Computed values

Compound & Space group & Method & Remark & Net moment [μB per atom] & lab value \\
\hline
Tl3TcO5 & P63mc & r²SCAN & - & 0.00 & - \\
RbK₅S₃ & I4̄m2, No. 119 & r²SCAN+rVV10 & - & 0.00 & - \\
RbTiI3 & P63/mmc & r²SCAN+rVV10 & - & 0.00 & - \\
ErPd₂Si & Pnma, No. 62 & GGA-PBE & 4f moments left out & 0.00 & saturation moment per atom 1.66 μB (Fe3C type) \\
Sc2NiIn2Sn4 & Cmmm & r²SCAN & - & 0.00 & - \\
ScPtGe & P-6m2 & r²SCAN & - & 0.00 & - \\
NaTiF4 & P21/c & r²SCAN+U & - & 0.00 & - \\
CaScRh$_{3}$Si & R$\bar{3}$m & r²SCAN & - & 0.00 & - \\
Cs2NaInSb2 & Ibam & GGA-PBE & - & 0.00 & - \\
YBiOSe$_{2}$ & P$\bar{3}$m1 & r²SCAN+rVV10 & - & 0.00 & - \\
LuMnCo$_{4}$ & F$\bar{4}$3m & r²SCAN & - & 1.68 & - \\
Lu$_{2}$WRu$_{3}$ & P$\bar{3}$m1 & GGA-PBE & - & 0.00 & - \\